SnBi2Te4 (Cmme) was studied in PET-OMAD-S (machine-learned potential), where its relative energy E<sub>rel</sub> (reference: I-4m2 ordering) equals -0.428 meV/atom.

indium aluminum arsenide (In<sub>2</sub>AlAs<sub>3</sub>) (#21) was studied in PBE (remark: doubtful: it includes the strain energy of another functional's geometry), where its relative energy E<sub>rel</sub> (reference: I-4m2 ordering) equals -4.216 meV/atom.